Crystal; Symmetry; Case; Theory; Remark; Result
Al; Fm3̄m, cubic; relaxed [111] tensile loading at a fixed hydrostatic pressure of −2 GPa, stress and strain measured from equilibrium at that pressure; PBEsol; past the first instability in r2SCAN; "σ_true (tension, ε = 17.5%) 8.78 GPa; σ_true (tension, ε = 20%) 9.24 GPa; σ_true (tension, ε = 22.5%) 9.55 GPa; σ_true (tension, ε = 25%) 9.75 GPa; σ_true (tension, ε = 27.5%) 9.85 GPa; σ_true (tension, ε = 30%) 9.85 GPa"
product complex of the gas-phase ligand exchange Ta((CH3)3CN)(N(CH3)2)3 + Si2H6 → TaH((CH3)3CN)(N(CH3)2)2 + CH3N(CH3)SiH2SiH3; -; singlet state; PW6B95-D3(BJ)//ωB97X-D3(BJ); not checked against measurements; ΔH(298 K) relative to separated reactants -7.2 kJ/mol
H/Ge(110) (H-capped everywhere but the reacting site); -; band of the Ge-Si stretch of SiH bonded to two Cl and Ge (one mode per cell) at the reacting site after the step SiH2Cl2(g) → SiHCl2* + H* (at two bonded surface atoms (bare Ge and bare Ge)), cell covering 1.4 square nanometres; rev-vdW-DF2; "not checked against measurements; the product may have lower forms"; I_IR per cell (E ⊥ surface) 0.4 km/mol
interstitial H in amorphous In-Ga-Zn-O with an In:Ga:Zn atomic ratio of 4:1:1; -; 174-atom cell, configuration 5; HSE06 + transition-state theory with r2SCAN prefactors; "a learned potential made the glass; the activation energy is too high, to judge by measurements"; "E_a from an Arrhenius fit of the defect diffusivity over 100–400 °C, charge state +1 1.29 eV; log10 D_0 (cm²/s), q = +1, 100–400 °C -2.2"
solid In(hfac)(Me)2; -; disordered molecular crystal modeled as ordered, space group I41/a, 8 formula units in the primitive cell; r2SCAN+rVV10//rev-vdW-DF2; "the same calculation in rev-vdW-DF2 missed its lab check on differences between like compounds; the volume may be wrong, to judge by measurements; a free molecule has an imaginary mode"; "static sublimation energy without vibrational contributions 107.8 kJ/mol; ΔH_sub(298 K) 101.4 kJ/mol"
SiO2 on Si(001) under 1.5% biaxial compression; -; Si dangling bond (backed by three Si, a model of the Pb1 centre) near the interface, at a depth of 1.0 Å in the Si from interface 1; HISS; "one site in one model; the same calculation in HSE06 failed its lab check"; (+1/0) charge transition level above the Si VBM 0.11 eV
surface reaction CH₃NH_ads → CH₃N_ads + H_ads on HfN(100), Hf/N termination; -; -; RPBE//rev-vdW-DF2; "not checked against measurements; the program warned about an electronic state"; reaction energy for separately adsorbed reactants and products 0.06 eV
ZrF₄; P2₁/c, monoclinic; -; r2SCAN+rVV10//rev-vdW-DF2; not checked against measurements; harmonic formation enthalpy at 298 K relative to solid Zr and gaseous F₂ at 1 bar -4.082 eV per atom